DFT results

Q: What does vdW-DF2 give for Hf(NMe2)4 adsorbed on bare TaC(100) (coverage 0.78 per nm², intact)?
A: The shortest adsorbate–surface Hf–C distance is 2.40 angstrom.